Simulation summary

crystal  symmetry  case  method  result
ordered Sc0.5In0.5N  #123  -  DFT-PBEsol  min. optical phonon freq. at Γ (imag. as negative) 150.5 1/cm
ScTlS2  #194  (10-10)-plane biaxial strain: +1.2%  DFT-PBE  min. optical phonon freq. at Γ (imag. as negative) 29.12 1/cm; ε∞ (isotropic average) 8.580; directionally averaged long-wavelength refractive index 2.929